First-principles data

| crystal | symmetry | system | method | remark | result |
|---|---|---|---|---|---|
| ZrHfO | No. 14 | - | r2SCAN-L | - | density of states within about 0.4 eV of the Fermi level 0.393 states/eV per atom |
| Ni3PdCa2As4 | No. 115 | neutral Pd on the Ca site (Pd_Ca), supercell of 30 atoms | HSE06 hybrid DFT | - | density of states within about 0.4 eV of the Fermi level 0.426 states/eV per atom |
| ordered Ba0.5Ca0.5PtGa | No. 164 | substitutional Hf impurity at the Ca site (Hf_Ca), 1 out of 4 | HSE06 hybrid DFT | - | density of states within about 0.4 eV of the Fermi level 0.502 states/eV per atom |
| Pd2B | No. 58 | substitutional Ga impurity at the Pd site (Ga_Pd), 1 out of 16 | HSE06 hybrid DFT | - | density of states within about 0.4 eV of the Fermi level 0.189 states/eV per atom |
| NbSi | No. 198 | - | WC | - | density of states within about 0.4 eV of the Fermi level 0.517 states/eV per atom |
| Te3As4 | No. 12 | neutral native As interstitial (As_i), supercell of 42 atoms | vdW-DF2 | - | density of states within about 0.4 eV of the Fermi level 0.326 states/eV per atom |
| LaGe | No. 62 | substitutional Ga impurity at the Ge site (Ga_Ge), Ga doping level: 25% | r2SCAN+SOC | - | density of states within about 0.4 eV of the Fermi level 0.774 states/eV per atom |
| Ga5InSr3Ba2 | No. 187 | substitutional Y impurity at the Sr site (Y_Sr) (14-fold site), 1 out of 12 | r2SCAN meta-GGA | - | density of states within about 0.4 eV of the Fermi level 0.548 states/eV per atom |
| PdTa2S6 | No. 12 | substitutional In impurity at the Pd site (In_Pd), 1 out of 5 | r2SCAN+rVV10 | - | density of states within about 0.4 eV of the Fermi level 0.106 states/eV per atom |
| L12 Fe3Ge | - | substitutional Ga impurity at the Ge site (Ga_Ge), 1 out of 8 | r2SCAN meta-GGA | - | density of states within about 0.4 eV of the Fermi level 0.459 states/eV per atom; spin polarisation near the Fermi level -4.11 %; net spin moment of the cell 61.85 μB; largest spin moment on one atom 2.726 μB |
| MnP-type PtSi | - | substitutional W impurity at the Pt site (W_Pt), 1 out of 16 | r2SCAN+SOC | - | density of states within about 0.4 eV of the Fermi level 0.240 states/eV per atom |
| Rh7Mg4As6 | No. 229 | - | HSE06 hybrid DFT | - | density of states within about 0.4 eV of the Fermi level 0.254 states/eV per atom |
| Zn2Pd8As | No. 71 | neutral Zn monovacancy (V_Zn), supercell of 33 atoms | r2SCAN meta-GGA | - | density of states within about 0.4 eV of the Fermi level 0.528 states/eV per atom |
| Rh8Ru | No. 139 | - | TM | - | density of states within about 0.4 eV of the Fermi level 1.188 states/eV per atom |
| Cu3CoTi4 | No. 99 | substitutional Mo impurity at the Ti site (Mo_Ti) (site 1 of 3), 1 out of 16 | DFT (PBEsol) | - | density of states within about 0.4 eV of the Fermi level 0.810 states/eV per atom |
| AlPdPt | No. 62 | substitutional Hg impurity at the Al site (Hg_Al), 1 out of 8 | HSE06 hybrid DFT | - | density of states within about 0.4 eV of the Fermi level 0.269 states/eV per atom |
| CaIrSn | P31m | neutral Sn vacancy, 27-atom cell | r2SCAN meta-GGA | - | density of states within about 0.4 eV of the Fermi level 0.439 states/eV per atom |
| OsKOBr4 | - | substitutional Ba impurity at the K site (Ba_K) in a sheet, 1 out of 4 | rMGGAC | - | density of states within about 0.4 eV of the Fermi level 0.396 states/eV per atom; spin polarisation near the Fermi level -7.39 %; largest spin moment on one atom 0.211 μB |
| cubic perovskite FeSrO3 | - | substitutional Na impurity at the Sr site (Na_Sr), 1 out of 7 | r2SCAN meta-GGA | - | density of states within about 0.4 eV of the Fermi level 0.163 states/eV per atom; spin polarisation near the Fermi level 7.08 %; net spin moment of the cell 26.7 μB; largest spin moment on one atom 3.238 μB |
| ZnPd7As2Te2 | No. 12 | substitutional Ni impurity at the Pd site (Ni_Pd) (6-fold site), 1 out of 28 | HSE06 hybrid DFT | - | density of states within about 0.4 eV of the Fermi level 0.322 states/eV per atom |
| fluorite-type Al2Au | - | substitutional Sn impurity at the Au site (Sn_Au), Sn doping level: 5% | r2SCAN+D3(BJ)-ATM | - | density of states within about 0.4 eV of the Fermi level 0.270 states/eV per atom |
| Al8Ir2Ti | No. 71 | - | r2SCAN+SOC | - | density of states within about 0.4 eV of the Fermi level 0.308 states/eV per atom |
| Cu2Ge | P4/nmm | neutral Cu vacancy (12-fold site), 24-atom cell | HSE06 hybrid DFT | - | density of states within about 0.4 eV of the Fermi level 0.271 states/eV per atom |
| Cs4O5At | No. 79 | neutral native O interstitial (O_i), supercell of 30 atoms | DFT-LDA | doubtful: the average over energy may be far from the value at the Fermi level itself, and can even change the other way | density of states within about 0.4 eV of the Fermi level 0.382 states/eV per atom |